| formula | case | theory | remark | result |
|---|---|---|---|---|
| Si(110), with one H on each top Si atom | etch step (*Si)(*SiH)SiF2 + HF(g) → (*SiH)SiF3 + *SiH (HF breaking the Si-Si back bond; once the site has reacted with 1 HF), 1.25 nm² cell | HSE06-D3(BJ)//r²SCAN+rVV10 | r2SCAN+rVV10 missed its lab check on barriers; a higher saddle may lie on the way | E$_a$ (from the adsorbed state) 1.38 eV; transition-state energy relative to the separated reactants 1.13 eV; reverse barrier 2.88 eV |
| methylated a-SiO$_2$ (SiOCH model) with 2.8 Si-CH$_3$ and 1.4 OH per nm² | reaction O-H* + TiBr4 → O-TiBr3* + HBr, cell footprint 1.45 nm² | rev-vdW-DF2//r²SCAN+rVV10 | r2SCAN+rVV10 missed its lab check on barriers; one patch of a glass that a learned potential made; the slab may have a lower form | activation barrier relative to the adsorbed state 0.45 eV; transition-state energy relative to the separated reactants 0.04 eV |